## O vacancy near the interface of orthorhombic Hf₀.₅Zr₀.₅O₂(100) on amorphous Al₂O₃, 3.9 Å into the amorphous Al2O3 from interface 2, at a site bonded to 3 Al, Fermi level at the VBM of orthorhombic Hf0.5Zr0.5O2, against O2 molecules
HSE06 results
remark: one site in one model; not converged with the cell's size; not checked against measurements
E_form(q = 0): 6.40 eV